First-principles data

Calculations on the gas-phase reaction MoCl5(NH2Me) → MoCl5 + MeNH2 with PBE0-D3(BJ) yield a d(Mo-N) to the leaving ligand in the reactant of 2.295 Å, a Wiberg-Mayer bond order to the leaving group (total) of 0.38, a relaxed force constant of the bond that breaks of 107 N/m, a net Bader charge on the leaving group in the reactant of 0.18 e and an electronic dissociation energy to unrelaxed fragments of 169 kJ mol⁻¹.